Calculated properties

formula & space group & functional & total spin magnetization with SOC [μB per formula unit] \\
\hline
Ba$_{2}$IrO$_{4}$ & I4/mmm, no. 139 & r2SCAN meta-GGA & 0.46 \\